According to BLYP, ScKRbSbTe4 (P2/m, #10) (remark: doubtful: it includes the strain energy of another functional's geometry) has an alloy formation enthalpy from the P2/m parent compounds K2ScSbTe4 and Rb2ScSbTe4 of 5.985 meV per atom.

At the mBEEF level, Al2InTiN4 (Pm, #6) (remark: doubtful: it includes the strain energy of another functional's geometry) shows an alloy formation enthalpy from the P3m1 parent compounds TiAlN2 and InAlN2 of 39.64 meV per atom.

According to PBEsol, the neutral Ge vacancy (V_Ge) in Sn2GeSi (P6_3mc, #186) (32-atom host supercell) has a mean density of states in a window of roughly ±0.4 eV centred on EF of 0.289 states/eV per atom.

At the optB88-vdW level, Bi8Pd3Pt (R-3, #148) (remark: doubtful: it includes the strain energy of another functional's geometry) shows a ΔHf of -0.08 eV atom⁻¹.

At the LDA level, VNi2S4 (Imma, #74) shows a mean density of states in a window of roughly ±0.4 eV centred on EF of 0.622 states/eV per atom, a DOS spin polarization near EF of 5.55 % and a max. atomic spin moment ms of 0.577 Bohr magnetons.

According to PBEsol, a (100)-oriented surface of CoRhSrSi2 (I-4m2, #119) (8.0 Å thick film) has a γ_surf of 1.63 J m⁻².

According to r²SCAN+rVV10, Sb incorporated on the Ga sublattice (Sb_Ga) in GaV2C MAX phase (1/8 substitution) has a mean density of states in a window of roughly ±0.4 eV centred on EF of 0.585 states/eV per atom.

At the PBEsol level, a (111)-oriented surface of Te (Pm-3m, #221) (10.9 Å thick film) shows a calculated electronic band gap of 0.00 eV. When bulk Te (P3121) is measured, the band gap is 0.33 eV (0 K, direct).